Computed values

Q: What does PBEsol give for the (11-20) surface of Na3YCl6 (space group R-3) (10.5 Å film)?
A: The mean nearest-neighbour distance is 2.615 Å, the geometric slab thickness excluding atomic radii is 9.696 Å and the minimum distance between any two atoms is 2.513 Å.